1. amorphous SiO2 with 4.1 Si-CH3 per nm², etch step (*O)3Si(CH3) + HF(g) + H2O(g) → (*O)2SiF(CH3) + *OH + H2O(g) (HF breaking the Si-O back bond, with H2O as the proton's relay), at the Si that starts bonded to O at 1.62, O at 1.64, O at 1.67 and C at 1.85 Å, whose 1.62 Å bond breaks, 1.45 nm² cell: HSE06-D3(BJ)//r2SCAN+rVV10 with a CCSD(T) cluster correction (remark: r2SCAN+rVV10 missed its lab check on barriers; may include the release of crowding strain; one patch of a glass that a learned potential made; one site of one small amorphous model) barrier height ΔE‡ above the adsorbed pre-reaction complex 1.13 eV, TS energy relative to isolated reactants 0.16 eV, E(TS) − E(adsorbed products) 0.69 eV
2. hydrogen-covered silicon (110) surface, reaction SnCl4(g) + H* → SnCl3* + HCl(g) (exchange with a surface group; the two bonds swap partners) at a surface Si atom, slab model with a 1.25 nm² lateral cell: HSE06-D3(BJ)//r2SCAN+rVV10 with a ωB97M-V cluster correction (remark: not checked against measurements) ΔE‡ (from the adsorbed state) 2.20 eV, E_TS relative to separated reactants 1.76 eV, reverse activation barrier measured from the adsorbed final state 2.19 eV, maximum uphill energy along the full pathway through desorption, from any state to any later one 2.20 eV